[PET-OMAD, anharmonic (SCPH), on a structure that the potential relaxed and DFT didn't] AgBHg2Se4 [I-4], temperature: 300: anharmonicity σ, without zero-point motion, at 300 K by SCPH in a learned potential = 0.32